DFT results

Compound; System; Functional; Remark; Result
CO2* → CO* + O* on Al/Co-terminated CoAl(110) with 6.6 CO/nm² preadsorbed; lateral cell area: 0.91 nm²; harmonic transition-state theory on rev-vdW-DF2; "this method missed its lab check on clean surfaces' barriers; the layer rearranges into a higher form than its reference, and a lower one may exist"; "log10 of the forward rate constant in s⁻¹ (200 °C) 9.9; log10 of the forward rate constant in s⁻¹ (300 °C) 10.5; log10 of the forward rate constant in s⁻¹ (400 °C) 10.9; log10 of the backward rate constant in s⁻¹ (300 °C, per site at unit coverages) -1.4"
the reaction Co(CH2CHCH2)(CO)3* → Co(CO)3* + CH2CHCH2* on Si-terminated CoSi2(111) precovered with 8.1 Cl per nm²; 1.49 nm² cell; harmonic transition-state theory on r2SCAN+rVV10//rev-vdW-DF2; "the same calculation in rev-vdW-DF2 missed its lab check on clean surfaces' barriers; the surface itself rearranges; a lower path may have been missed; may be too fast, as any rise to the separated fragments isn't counted"; "log10 of the forward rate constant in s⁻¹ (200 °C) -8.8; log10 of the forward rate constant in s⁻¹ (300 °C) -4.9; log10 of the forward rate constant in s⁻¹ (400 °C) -2.2; log10 of the reaction probability per collision from the gas (300 °C, if the layer doesn't block it) -18.3"